According to r²SCAN+rVV10, Lu₂CuSe₃Cl (R3m, rhombohedral) has a calculated density of 6.82 g/cm3 and a cohesion energy of 4.95 eV atom⁻¹. According to GGA-PBE, ordered Na₀.₈Li₀.₂F (I4/mmm, tetragonal) has a calculated density of 2.63 g/cm3, a formation energy ΔE_cp relative to the most competing phases of 35 meV atom⁻¹ and a cohesion energy of 3.90 eV atom⁻¹. According to r²SCAN, KGd2CuS4 (Cmcm) has a calculated density of 4.86 g/cm3, a formation energy ΔE_cp relative to the most competing phases of -28 meV atom⁻¹ and a cohesion energy of 4.97 eV atom⁻¹. At the r²SCAN+rVV10 level, Cu₂CdO₄ (Fd3̄m, cubic) shows a calculated density of 6.47 g/cm3, a formation energy ΔE_cp relative to the most competing phases of 97 meV atom⁻¹ and a cohesion energy of 3.82 eV atom⁻¹. At the r²SCAN level, BaAlF5 (P212121) shows a calculated density of 4.44 g/cm3, a formation energy ΔE_cp relative to the most competing phases of 15 meV atom⁻¹ and a cohesion energy of 5.49 eV atom⁻¹. In the lab, BaAlF5 (P212121) shows a density of 4.53 g/cm³ (α, orthorhombic, powder). According to r²SCAN, NaMnSi₂O₆ pyroxene has a calculated density of 3.60 g/cm3, a formation energy ΔE_cp relative to the most competing phases of -14 meV atom⁻¹ and a cohesion energy of 5.72 eV atom⁻¹. Experimentally, NaMnSi2O6 (C2/c) has a density of 3.51 g/cm³ (clinopyroxene). At the r²SCAN+rVV10 level, Cu3O4 (C2/m) shows a calculated density of 5.94 g/cm3, a formation energy ΔE_cp relative to the most competing phases of 52 meV atom⁻¹, a cohesion energy of 4.06 eV atom⁻¹ and a Fermi-level density of states of 0.24 per eV per atom. According to r²SCAN+rVV10, MgGaOBr₂F (P1̄, triclinic) has a calculated density of 4.28 g/cm3 and a cohesion energy of 3.92 eV atom⁻¹.